Simulation summary

| Compound | Symmetry | System | Method | Remark | Result |
|---|---|---|---|---|---|
| W4MoO12 | I4/mmm | Ta_W defect, 1 in every 8 substituted | r²SCAN | - | DOS near EF (about ±0.4 eV) 0.304 states/eV per atom; electron spin polarization in an energy window around EF 6.21 %; maximum site-projected spin moment 1.246 μ_B |
| MnCr3Pt12 | Im-3m | - | LDA | - | DOS near EF (about ±0.4 eV) 1.050 states/eV per atom; electron spin polarization in an energy window around EF 57.24 %; Voigt–Reuss–Hill shear modulus 113.2 GPa; aggregate Young's modulus Y (VRH) 299.6 GPa; maximum phonon frequency at Γ (simulation cell) 214.8 cm⁻¹; maximum site-projected spin moment 3.626 μ_B |
| Si2CGe | Pmc21 | - | v2-sregTM | - | DOS near EF (about ±0.4 eV) 0.083 states/eV per atom |
| Pd3Au8 | C2/m | Au_i^0 defect, 33-atom supercell | HSE06 | - | DOS near EF (about ±0.4 eV) 0.236 states/eV per atom |
| ZrRuAl | P31m | Zn_Al defect, 1 in every 9 substituted | PBEsol | - | DOS near EF (about ±0.4 eV) 0.694 states/eV per atom |
| Mn5CuGe2 | Amm2 | - | r²SCAN | - | DOS near EF (about ±0.4 eV) 0.547 states/eV per atom; electron spin polarization in an energy window around EF -7.79 %; maximum site-projected spin moment 3.507 μ_B; formation energy referenced to the P63/mmc phases of Mn3Ge and Cu3Ge 11.44 meV/atom |
| Zr2CuAs4 | P-4m2 | V_Zr^0 defect, 28-atom supercell | PBEsol | - | DOS near EF (about ±0.4 eV) 0.322 states/eV per atom |
| Sr4Mg3Al | P4/mmm | V_Mg^0 defect (14-fold site), 32-atom supercell | PBEsol | - | DOS near EF (about ±0.4 eV) 0.809 states/eV per atom |
| BaY2S3 | P-3m1 | Br_S defect (next to 3 Ba and 3 Y), 8.33% Br doping | r²SCAN | - | DOS near EF (about ±0.4 eV) 0.383 states/eV per atom |
| SrHgSn | Cmc2_1 | La_Sr defect, 1 in every 8 substituted | TM | - | DOS near EF (about ±0.4 eV) 0.308 states/eV per atom |
| Ca3Pd2As4 | C2/m | V_Ca^0 defect (site 1 of 2), 36-atom supercell | r²SCAN | doubtful | DOS near EF (about ±0.4 eV) 0.374 states/eV per atom |
| MgLaNi2P2 | P-3m1 | Zn substituting for Mg, 1 in 4 | PBEsol | - | DOS near EF (about ±0.4 eV) 0.461 states/eV per atom |
| LaYP2 | R-3m | Se_P defect, 12.5% Se doping | r²SCAN | - | DOS near EF (about ±0.4 eV) 0.156 states/eV per atom |
| dititanium carbide (Ti2C) | I4_1/amd | Mg_Ti defect, 1 in every 16 substituted | HSE06 | - | DOS near EF (about ±0.4 eV) 0.397 states/eV per atom |
| CaYCu2Ge2 | P-3m1 | Cu_Ge^0 defect, 24-atom supercell | r²SCAN | - | DOS near EF (about ±0.4 eV) 0.419 states/eV per atom |
| Pt2NiGa | P4/mmm | neutral Pt vacancy, 32-atom cell | r2SCAN+rVV10 | - | DOS near EF (about ±0.4 eV) 0.776 states/eV per atom |
| NiAl2 | I4/mmm | Si_Al defect (10-fold site), 1 in every 20 substituted | r²SCAN | - | DOS near EF (about ±0.4 eV) 0.361 states/eV per atom |
| TaW5Mo2 | Pbam | neutral W-on-Ta antisite, 32-atom cell | HSE06 | - | DOS near EF (about ±0.4 eV) 0.339 states/eV per atom |
| PdAg2 | Pnma | - | r2SCAN+D3(BJ) | - | DOS near EF (about ±0.4 eV) 0.325 states/eV per atom |
| Rh7Pt5 | C2/m | - | HSE06 | - | DOS near EF (about ±0.4 eV) 1.099 states/eV per atom |
| Hf3Ni2Si3Ge | Cm | - | HSE06 | - | DOS near EF (about ±0.4 eV) 0.263 states/eV per atom; formation energy referenced to the C2/m phases of Hf3Ni2Si4 and Hf3Ni2Ge4 -4.462 meV/atom |
| Pt4Pd3Al | C2/m | Zn_Al defect, 1 in every 4 substituted | MS0 | - | DOS near EF (about ±0.4 eV) 0.920 states/eV per atom |
| Pd2AuIn | P4/mmm | - | r2SCAN+SOC | - | DOS near EF (about ±0.4 eV) 0.209 states/eV per atom |
| Ba5SrZn6Ga2 | P1 | close pair | r²SCAN | - | DOS near EF (about ±0.4 eV) 0.766 states/eV per atom; E_int of the pair (< 0 for attraction) -0.007 eV |
| ZrCu4Al8 | C2/m | Zn_Al defect (12-fold site), 1 in every 16 substituted | r²SCAN | - | DOS near EF (about ±0.4 eV) 0.286 states/eV per atom |
| ScZrTi2P2 | I4mm | - | WC | - | DOS near EF (about ±0.4 eV) 0.744 states/eV per atom |
| titanium nitride (TiN) | - | - | PBEsol+U+SOC | - | DOS near EF (about ±0.4 eV) 0.396 states/eV per atom |
| V4W3 | I4/mmm | - | HISS | - | DOS near EF (about ±0.4 eV) 0.821 states/eV per atom |
| CSi7 | P-4m2 | - | optB88-vdW | - | DOS near EF (about ±0.4 eV) 0.051 states/eV per atom |
| TaMoS3Te | Imm2 | - | HSE06 | - | DOS near EF (about ±0.4 eV) 0.234 states/eV per atom |
| SnNi3S2Se2 | C2 | - | PBEsol | - | DOS near EF (about ±0.4 eV) 0.732 states/eV per atom |
| Co2AuSi4 | R-3m | Li_Au defect, 1 in every 4 substituted | vdW-DF-C09 | - | DOS near EF (about ±0.4 eV) 0.387 states/eV per atom |